First-principles data

Calculations on an O atom (bonded to 1 In and 2 Ga; 2.62 Å from the defect) at interstitial H (charge +1; as a hydroxyl; nearest metals In at 2.4 Å, In at 2.6 Å, Ga at 2.9 Å, In at 3.0 Å and Ga at 3.1 Å) in a-InGaZnO4 with r2SCAN (remark: such values missed their lab check; a learned potential made the glass; the sign means little, as η is near 1) yield a C_Q(¹⁷O) of -4.37 MHz and an EFG asymmetry parameter η of 0.90.